DFT results

PBEsol run on Ga₂AlInS₆ in R3, No. 146 finished: formation energy per atom = -0.7 eV/atom
PBE+D3 run on InGaAlAs₃(010) slab in Cm, No. 8, t_film = 8.3 Å finished: IP = 5.0 eV
PET-OMAD-S (machine-learned potential) run on RuIr₃ in Pm3̄m, No. 221 finished: isotropic shear modulus μ (Hill approximation) = 263.2 GPa, aggregate Young's modulus Y (VRH) = 639.2 GPa, ΔH_mix from the Fm3̄m end members Ir and Ru = -45.67 meV per atom, Hill-averaged Poisson ratio = 0.214, longitudinal wave velocity of the polycrystalline aggregate = 5.972 km/s, aggregate shear-wave velocity VS = 3.601 km/s
PET-MAD-S 1.6 (machine-learned potential) run on Cd2PI in R3m finished: compression modulus = 27 GPa